{"compound": "TiN(111) capped by a complete NH layer occupying the next N layer's sites", "system": "reaction N-H* + TiF4 → N-TiF3* + HF (first ligand exchange), 0.93 nm² slab cell", "method": "r²SCAN+rVV10", "ZPE(separated products) − ZPE(separated reactants) [eV]": -0.05}
{"compound": "amorphous SiO2 surface with an OH density of 4.1 nm⁻²", "system": "reaction O-H* + O-POCl2* → (O)2POCl* + HCl (later ligand exchange; following O-H* + POCl3 → O-POCl2* + HCl; the grafted P is bonded to one O of the surface), 1.45 nm² slab cell", "method": "transition-state theory on ωB97M-V//r²SCAN+rVV10 with a CCSD(T) cluster correction", "remark": "r2SCAN+rVV10 missed its lab check on barriers; one patch of a glass that a learned potential made", "log10 of the rate constant in s⁻¹ at 100 °C": -15.9, "log10 of the rate constant in s⁻¹ at 200 °C": -10.1, "log10 of the rate constant in s⁻¹ at 300 °C": -6.3, "log10 of the rate constant in s⁻¹ at 400 °C": -3.7}
{"compound": "F_O-doped MgZnO2 (Pmc21) at 3.12% site fraction, 1.3×10²¹ F/cm³", "system": "ordered alloy, periodic array of neutral dopants, site beside 2 Mg and 2 Zn, at the undoped r2SCAN lattice, site symmetry m, no spin-orbit coupling", "method": "TASK on r²SCAN geometries", "remark": "the same calculation in HSE06 missed its lab check; another form is close in energy, and other methods may prefer it", "Burstein–Moss shift ΔEBM (undoped host, rigid bands, same electron concentration) [eV]": 1.032, "optical effective mass of the undoped host in the rigid-band approximation at the same electron concentration [m0]": 0.515, "rigid-band unscreened plasma energy of the pristine host at equal electron density [eV]": 1.88}
{"compound": "HfO2(001) (monoclinic, clean surface)", "system": "surface Hf atom (bonded to 6 O and H; 1.0 Å below the adsorbate-free surface's top heavy atom) beside reacted SiH3(NiPr2) (split into C6H16NSi (on Hf and O) and H (on Hf)), adsorbed at an areal density of 0.95/nm²", "method": "PBEsol ΔSCF on r²SCAN+rVV10 geometries", "remark": "its lab check passed, but had no case like this; the surface is metastable, as it has a lower form; its calibration, in a metal, may not carry over; other products may be lower; less sure for a transition metal in a compound", "BE(Hf 4f7/2) relative to E_vac of the surface prior to adsorption (single-line experimental calibration) [eV]": 21.53}
{"compound": "parallel bilayer ZnI2 (CdI2 prototype) in the laterally shifted AbC BcA stacking", "system": "stacking listed bottom to top, anions in uppercase", "method": "DFT-LDA", "remark": "not checked against measurements", "E − E(AbC AbC) [meV per unit cell]": 8.94, "distance from the top atomic plane of the lower layer to the bottom atomic plane of the upper layer [angstrom]": 3.428, "interlayer shear mode frequency in the rigid-layer approximation [1/cm]": 11.6, "rigid-layer breathing mode frequency [1/cm]": 23.8}
{"compound": "the reactant complex of the gas-phase protolysis Nb(CH3O)5 + HCOOH → Nb(CH3O)4(HCOO) + CH3OH", "system": "singlet", "method": "ωB97M-V//ωB97X-D3(BJ)", "remark": "not checked against measurements", "enthalpy minus the summed enthalpies of the isolated reactants, all at 298 K [kJ/mol]": -38.0}
{"compound": "the aqueous half-reaction [TiCl(OH)(H2O)4]²⁺ + H⁺ + e⁻ ⇌ [TiCl(H2O)5]²⁺", "method": "r²SCAN-D4/SMD//B3LYP-D4 with 12 explicit outer waters", "remark": "the method's mean absolute error on like measurements is 0.30 V", "standard reduction potential vs. SHE [V]": -0.46}
{"compound": "P transport along the Σ11 (113)/[1-10] symmetric tilt grain boundary in face-centred cubic Ir", "method": "RPBE", "remark": "the same calculation in r2SCAN missed its lab check", "migration barrier of the P_Ir–V_Ir complex in the [1-10] direction [eV]": 1.67, "migration barrier of the P_Ir–V_Ir complex in the [33-2] direction [eV]": 2.01, "activation energy for migration of the P interstitial or interstitialcy along [1-10] [eV]": 2.13, "activation energy for migration of the P interstitial or interstitialcy along [33-2] [eV]": 2.76}
{"compound": "one S atom on free-standing monolayer 1H-WSe2 with two Se vacancies, one in each face and as close as they can be", "system": "at the transition state for passing through", "method": "r²SCAN+rVV10", "remark": "bonds of the sheet break open", "total magnetic moment [μB]": 2}
{"compound": "interstitial H in amorphous In-W oxide (In:W = 5:1)", "system": "165-atom sample no. 3", "method": "DD-PBE0", "remark": "a learned potential made the glass; not checked against measurements", "E_CBM − ε(+1/-1) for the lowest-energy site at each q (hydride only at q = -1) [eV]": -0.21, "Ec − E(+1/-1), lowest-energy site for each charge state [eV]": 0.28}
{"compound": "uncovered (111) face of rhodium", "system": "band of the antisymmetric Mo-F stretch of F bonded to Mo and Rh (the lower in wavenumber of 2 such; one mode per cell) at the reacting site after the step MoF6 → MoF5* + F*, lateral cell size 1.0 nm²", "method": "GGA-PBEsol", "remark": "not checked against measurements; the product may have lower forms", "surface-normal component of the infrared intensity per cell [km/mol]": 0.0}
{"compound": "a-Zn2SiO4", "system": "reaction Si-O + H2 → Si-H + H-O of one molecule with one Si-O bond, one scissile bond (1.62 Å, chosen for a low TS), attacked Si center bound to 4 O, leaving-group O to 1 Si and 2 Zn at 120° and 141° to the scissile bond", "method": "transition-state theory on r²SCAN+rVV10", "remark": "not checked against measurements; a learned potential made the glass; other bonds change too; reducing the cations instead may be far more favourable; rough, as the saddle's unstable mode wasn't resolved; the attacked bond doesn't fully break; no tunnelling or back reaction", "decadic logarithm of the kinetic prefactor in s⁻¹ with the zero-point vibrational term at 25 °C": 11.5, "decadic logarithm of the kinetic prefactor in s⁻¹ with the zero-point vibrational term at 400 °C": 11.8, "decadic logarithm of the kinetic prefactor in s⁻¹ with the zero-point vibrational term at 900 °C": 11.8}
{"compound": "surface decomposition of CHNH2* to CHNH* + H* on the Al termination of Ni2Al3(10-11)", "method": "harmonic transition-state theory on RPBE//rev-vdW-DF2", "log10 kf(200 °C) in s⁻¹": 2.9, "log10 kf(300 °C) in s⁻¹": 4.7, "log10 kf(400 °C) in s⁻¹": 6.0, "log10(k_rev/s⁻¹) at 300 °C, per site at unit coverages": -1.9}
{"compound": "Ni(iPr-amd)2 adsorbed on Ni/Si-terminated NiSi(111) precovered with 2.6 H per nm²", "system": "1.54 nm² cell, iPr-amd: N,N'-diisopropylacetamidinate", "method": "rev-vdW-DF2", "remark": "the layer rearranges into a higher form than its reference, and a lower one may exist", "sum of net atomic Bader charges over the adsorbate [e]": -1.40, "adsorption-induced work function shift Δφ [eV]": -1.43}
{"compound": "amorphous Ga2O3", "system": "O atom (bonded to 3 Ga; 3.64 Å from the defect) at interstitial H (charge -1; as a hydroxyl; nearest metals Ga at 2.3 Å, Ga at 2.5 Å, Ga at 2.7 Å, Ga at 2.8 Å and Ga at 3.0 Å)", "method": "r²SCAN", "remark": "not checked against measurements; a learned potential made the glass; metals trap two of the electrons; includes a lasting rearrangement of the glass; without the cell's charged background, about 0.2 eV higher per unit of positive charge; with the core hole its sign may differ", "initial-state O 1s core-level shift (CLS) from the mean O binding energy in the defect-free film [eV]": 0.10, "initial-state O 1s core-level binding energy shift relative to the same atom in the defect-free structure [eV]": 0.14}
{"compound": "gaseous Cr(CO)4(PMe3)", "system": "name: tetracarbonyl(trimethylphosphine)chromium", "method": "ωB97X-D3(BJ)", "zero-point energy EZP [eV]": 4.086}
{"compound": "a-CaMgSi2O6", "system": "reaction Mg-O + NH3 → Mg-NH2 + H-O of one molecule with one Mg-O bond, one representative bond (d = 1.96 Å), attacked Mg with 4 O neighbours, leaving O with 1 Si, 1 Mg and 1 Ca neighbours at 104° and 127° to the bond", "method": "r²SCAN on r²SCAN+rVV10 geometries", "remark": "the same calculation in r2SCAN+rVV10 missed its lab check on reaction energies; a learned potential made the glass; other bonds change too; the search is unsure in glasses with a metal; the attacked bond doesn't fully break", "E(product) − E(empty glass) − E(free molecule) [eV]": 1.71}
{"compound": "B_Si–H complex near the interface between SiO2 and the polar faces of 4H-SiC", "system": "3.7 Å from the SiO2/4H-SiC(0001) Si-face interface (interface 1), on the 4H-SiC side", "method": "HSE", "remark": "one site in one model", "total spin magnetization in charge state -1 [μB]": 1, "Hirshfeld spin on the main spin-bearing atom, B, q = -1 [μB]": 0.18}
{"compound": "a-InGaZnO4 (6.9 OH/nm²)", "system": "band of the Ga-O stretch of O bonded to Al, Ga and In (mixed with the Al-O stretch of O bonded to Al, Ga and In; skeletal bend at In bonded to five O; one mode per cell) at the reacting site before the step O-H* + O-AlMe2* → (O)2AlMe* + CH4 (earlier: AlMe3 monomer binds at O-H and loses Me as CH4), lateral cell size 1.2 nm²", "method": "GGA-PBEsol", "remark": "such values missed their lab check in r2SCAN+rVV10; one small patch, and a learned potential made the glass", "harmonic vibrational frequency [1/cm]": 749}
{"compound": "organosilicate glass (SiCOH) with CH3/Si = 1/3 (Si30C10O55H30 model)", "system": "reaction Si-CH3 + HBr → Si-Br + CH4 of one molecule with one Si-CH3 bond, scissile bond of 1.84 Å chosen to give a low-energy transition structure, attacked Si center bearing 3 O and 1 C, departing C bearing 3 H and 1 Si, angled 111°, 111° and 111° from that bond", "method": "r²SCAN+rVV10", "remark": "barely checked against measurements; the glass is a bond-switching model; probably about 0.2 eV too low, to judge by coupled cluster on molecules", "energy of the activated complex relative to the free gas and the bare glass [eV]": 1.31, "activation barrier ΔE‡ referenced to the molecule's most stable precursor state at the bond [eV]": 1.71}
{"compound": "gas-phase silylation SiH(N(CH3)2)3 + Si2H6 → CH3N(CH3)SiH(SiH3)N(CH3)CH3 + SiH3N(CH3)2", "method": "r²SCAN-D4//ωB97X-D3(BJ)", "remark": "not checked against measurements", "enthalpy change of the reaction at 298 K [kJ/mol]": 34.9}
{"compound": "loss of one H atom from adsorbed SiHI2 to the Si/Ti-terminated Ti5Si3(0001) surface, leaving SiI2* and H*", "method": "harmonic transition-state theory on r²SCAN+rVV10//rev-vdW-DF2", "remark": "the same calculation in rev-vdW-DF2 missed its lab check on barriers; run without spin, with rev-vdW-DF2's change with spin added; the program warned about an electronic state", "log10 kf(200 °C) in s⁻¹": 8.3, "log10 kf(300 °C) in s⁻¹": 9.2, "log10 kf(400 °C) in s⁻¹": 9.8, "log10(k_rev/s⁻¹) at 300 °C, per site at unit coverages": 0.8}
{"compound": "amorphous Ga-Zn oxide (Ga:Zn = 2:1)", "system": "Zn atom (with a share of the trapped electrons; neighbours O at 1.94, 1.96 and 2.25 Å; nearest metal Zn at 2.42 Å; 1.64 Å from the defect) at an O vacancy (charge 0; the missing O was bonded to 2 Ga and 2 Zn; nearest metals Zn at 1.6 Å, Zn at 1.6 Å, Ga at 1.9 Å, Ga at 2.5 Å and Ga at 3.5 Å)", "method": "r²SCAN ΔSCF", "remark": "not checked against measurements; a learned potential made the glass", "Zn 2p XPS binding energy shift vs. the mean over Zn atoms in the defect-free film [eV]": 0.29}
{"compound": "amorphous GaZnO_x (Ga/Zn = 5/1)", "system": "O atom (bonded to 2 Ga and 1 Zn; 3.00 Å from the defect) at an O vacancy with one H 2.1 Å away (charge -1; as H on metal; the missing O was bonded to 3 Ga; the metals nearest to the vacant site are Ga at 1.5 Å, Ga at 1.7 Å, Ga at 2.5 Å, Ga at 3.5 Å and Zn at 3.5 Å)", "method": "HSE06 on r²SCAN geometries", "remark": "such values missed their lab check; a learned potential made the glass; metals trap two of the electrons", "nuclear quadrupole coupling constant C_Q of ¹⁷O [MHz]": 2.48}